Simulation summary

transition-state theory on optB88-vdW//r2SCAN+rVV10 gives tetrakis(dimethylamido)hafnium adsorbed on a full inhibitor layer of butylphosphonic acid (bound by BuPO3H2 + OH* → PC4H10O3* + H2O; 1.4 per nm²) on amorphous WO3 with 4.1 OH per nm² (a model of tungsten's native oxide) (1.46 nm² cell, gas at 10 Pa) (remark: not checked against measurements; one patch of a glass that a learned potential made; with estimated vibrations) a log10 of the equilibrium fractional coverage of the molecular (non-dissociated) precursor state at 250 °C, ignoring its reactions of -4.8.
transition-state theory on rev-vdW-DF2//r2SCAN+rVV10 predicts that (cyclopentadienyl)tris(dimethylamido)hafnium adsorbed on a full inhibitor layer of (dimethylamino)dimethyl(octyl)silane (bound by SiMe2(nOct)(NMe2) → SiC12H28N* + ½ H2; 1.3 per nm²) on bare Cu(111) slab (surface cell area 1.48 nm², p = 10 Pa) (remark: not checked against measurements; with estimated vibrations) has a log10 of the equilibrium fractional coverage of the molecular (non-dissociated) precursor state at 250 °C, ignoring its reactions of -9.6.
transition-state theory on optB88-vdW//r2SCAN+rVV10 gives HfI4 adsorbed on a full inhibitor layer of (dimethylamino)trimethylsilane (bound by SiMe3(NMe2) + H* → SiC3H9* + C2H7N; 2.5 per nm²), less one molecule per cell, on amorphous HfO$_{2}$ surface with an OH density of 6.7 nm⁻² (surface cell area 1.19 nm², p = 10 Pa) (remark: not checked against measurements; it binds more strongly between the inhibitors; one patch of a glass that a learned potential made; with estimated vibrations) a log10 of the equilibrium fractional coverage of the molecular (non-dissociated) precursor state at 250 °C, ignoring its reactions of -2.1.
transition-state theory on rev-vdW-DF2//r2SCAN+rVV10 predicts that tris(methylcyclopentadienyl)yttrium adsorbed on a full inhibitor layer of (dimethylamino)trimethylsilane (bound by SiMe3(NMe2) + H* → SiC3H9* + C2H7N; 2.8 per nm²), less one molecule per cell, on amorphous SiO$_{2}$ surface with an OH density of 4.1 nm⁻² (surface cell area 1.45 nm², p = 10 Pa) (remark: not checked against measurements; one patch of a glass that a learned potential made; the slab has a lower form; with estimated vibrations) has a log10 of the equilibrium fractional coverage of the molecular (non-dissociated) precursor state at 250 °C, ignoring its reactions of -6.9.
transition-state theory on optB88-vdW//r2SCAN+rVV10 predicts that tetrakis(dimethylamido)hafnium adsorbed on a full inhibitor layer of bis(dimethylamino)dimethylsilane (bound by SiMe2(NMe2)2 + H* → SiC4H12N* + C2H7N; 2.0 per nm²), less one molecule per cell, on amorphous MoO$_{3}$ slab with a surface OH density of 4.1 per nm², modeling the native oxide on molybdenum (surface cell area 1.46 nm², p = 10 Pa) (remark: not checked against measurements; its electronic state is in doubt; one patch of a glass that a learned potential made; with estimated vibrations) has a log10 of the equilibrium fractional coverage of the molecular (non-dissociated) precursor state at 250 °C, ignoring its reactions of 0.0.
transition-state theory on rev-vdW-DF2//r2SCAN+rVV10 gives (1-ethyl-1,4-cyclohexadiene)(ethylbenzene)ruthenium adsorbed on O-terminated TiN(111) with 1 ML O on the sites of the next N layer and H on 1/3 of the O atoms (surface cell area 0.93 nm², p = 10 Pa) (remark: not checked against measurements; crowded by its periodic images) a log10 of the equilibrium fractional coverage of the molecular (non-dissociated) precursor state at 250 °C, ignoring its reactions of -3.8.
transition-state theory on optB88-vdW//r2SCAN+rVV10 gives (ethylcyclopentadienyl)(pyrrolyl)ruthenium adsorbed on bare Pt(111) (1.07 nm² cell, gas at 10 Pa) (remark: not checked against measurements; a lower, reacted state exists; its electronic state is in doubt) a log10 of the equilibrium fractional coverage of the molecular (non-dissociated) precursor state at 250 °C, ignoring its reactions of 0.0.
transition-state theory on optB88-vdW//r2SCAN+rVV10 predicts that tricarbonyl(trimethylenemethane)ruthenium adsorbed on a full inhibitor layer of aniline (bound by aniline → C6H6N* + ½ H2; 3.5 per nm²), less one molecule per cell, on (2×1)-O/W(110) with 1/2 ML of O at 3-fold sites (surface cell area 1.70 nm², p = 10 Pa) (remark: not checked against measurements; with estimated vibrations) has a log10 of the equilibrium fractional coverage of the molecular (non-dissociated) precursor state at 250 °C, ignoring its reactions of -3.6.
transition-state theory on HSE06-D3(BJ)//r2SCAN+rVV10 gives tricarbonyl(trimethylenemethane)ruthenium adsorbed on Si(100)-(2×1), with one Cl on each dimer atom (1.18 nm² cell, gas at 10 Pa) (remark: not checked against measurements) a log10 of the equilibrium fractional coverage of the molecular (non-dissociated) precursor state at 250 °C, ignoring its reactions of -9.8.
transition-state theory on r2SCAN+rVV10 gives (cyclopentadienyl)tris(dimethylamido)hafnium adsorbed on amorphous InGaZnO4 with 6.9 OH per nm² (1.16 nm² cell, gas at 10 Pa) (remark: not checked against measurements; one patch of a glass that a learned potential made; the slab has a lower form) a log10 of the equilibrium fractional coverage of the molecular (non-dissociated) precursor state at 250 °C, ignoring its reactions of 0.0.
transition-state theory on optB88-vdW//r2SCAN+rVV10 gives MoCl5 adsorbed on a full inhibitor layer of aniline (bound by aniline → C6H6N* + ½ H2; 3.3 per nm²), less one molecule per cell, on bare Ru(10-10) (0.92 nm² cell, gas at 10 Pa) (remark: not checked against measurements; its electronic state is in doubt; r2SCAN+rVV10's magnetism here may be an artefact; with estimated vibrations) a log10 of the equilibrium fractional coverage of the molecular (non-dissociated) precursor state at 400 °C, ignoring its reactions of 0.0.
transition-state theory on HSE06-D3(BJ)//r2SCAN+rVV10 predicts that H2 adsorbed on amorphous Si3N4 with 4.3 NH2 and 4.3 NH per nm², carrying the product of N-H* + MoCp2H2 → N-MoH2(C5H5)* + CpH (surface cell area 1.16 nm², p = 10 Pa) (remark: not checked against measurements; includes a rearrangement of the surface; one patch of a glass that a learned potential made; the slab has a lower form) has a log10 of the equilibrium fractional coverage of the molecular (non-dissociated) precursor state at 250 °C, ignoring its reactions of -9.6.
transition-state theory on HSE06-D3(BJ)//r2SCAN+rVV10 predicts that bis(ethylcyclopentadienyl)ruthenium adsorbed on a full inhibitor layer of aniline (bound by aniline → C6H6N* + H*; 2.7 per nm²), less one molecule per cell, on bare amorphous Al2O3 (1.11 nm² cell, gas at 10 Pa) (remark: not checked against measurements; crowded by its periodic images; one patch of a glass that a learned potential made; with estimated vibrations) has a log10 of the equilibrium fractional coverage of the molecular (non-dissociated) precursor state at 250 °C, ignoring its reactions of -1.3.
transition-state theory on optB88-vdW//r2SCAN+rVV10 gives tetraisopropoxohafnium adsorbed on bare c-TaN(100) (distorted) (surface cell area 1.54 nm², p = 10 Pa) (remark: not checked against measurements; a structure isn't fully relaxed; its electronic state is in doubt; the ideal slab's distortion is peculiar to this cell) a log10 of the equilibrium fractional coverage of the molecular (non-dissociated) precursor state at 250 °C, ignoring its reactions of 0.0.
transition-state theory on optB88-vdW//r2SCAN+rVV10 gives (tert-butylimido)tris(dimethylamido)tantalum adsorbed on a full inhibitor layer of (dimethylamino)trimethylsilane (bound by SiMe3(NMe2) → SiC5H14N* + ½ H2; 2.0 per nm²), less one molecule per cell, on bare Mo(110) slab (surface cell area 1.54 nm², p = 10 Pa) (remark: not checked against measurements; with estimated vibrations) a log10 of the equilibrium fractional coverage of the molecular (non-dissociated) precursor state at 250 °C, ignoring its reactions of 0.0.
transition-state theory on optB88-vdW//r2SCAN+rVV10 gives tricarbonyl(trimethylenemethane)ruthenium adsorbed on a full inhibitor layer of (dimethylamino)trimethylsilane (bound by SiMe3(NMe2) + H* → SiC3H9* + C2H7N; 2.8 per nm²) on wurtzite CoO(0001) with 5.7 bridging OH per nm² (a model of cobalt's native oxide) (1.40 nm² cell, gas at 10 Pa) (remark: not checked against measurements; this method nearly closes the oxide's gap; with estimated vibrations) a log10 of the equilibrium fractional coverage of the molecular (non-dissociated) precursor state at 250 °C, ignoring its reactions of -9.6.
transition-state theory on r2SCAN+rVV10 gives H2 adsorbed on amorphous Ta2O5 with 4.7 OH per nm², carrying the product of O-H* + Ru(acac)3 → O-Ru(acac)2* + Hacac (surface cell area 1.27 nm², p = 10 Pa) (remark: not checked against measurements; a structure isn't fully relaxed; one patch of a glass that a learned potential made; the slab has a lower form) a log10 of the equilibrium fractional coverage of the molecular (non-dissociated) precursor state at 250 °C, ignoring its reactions of -4.0.
transition-state theory on rev-vdW-DF2//r2SCAN+rVV10 predicts that bis(ethylcyclopentadienyl)ruthenium adsorbed on disordered RuO$_{2}$/Ru(0001) with 3.8 OH nm⁻², a stand-in for ruthenium's native oxide (surface cell area 1.57 nm², p = 10 Pa) (remark: not checked against measurements; its electronic state is in doubt; one patch of a glass that a learned potential made) has a log10 of the equilibrium fractional coverage of the molecular (non-dissociated) precursor state at 250 °C, ignoring its reactions of -4.4.
transition-state theory on r2SCAN+rVV10 gives H2 adsorbed on a full inhibitor layer of butylphosphonic acid (bound by BuPO3H2 → PC4H10O3* + H*; 3.8 per nm²) on bare C54-TiSi2(001) (1.57 nm² cell, gas at 10 Pa) (remark: this method missed its lab check on layers' densities and losses; may be too slow, as its settled product isn't used; the slab has a lower form) a log10 of the equilibrium fractional coverage of the molecular (non-dissociated) precursor state at 250 °C, ignoring its reactions of -9.0.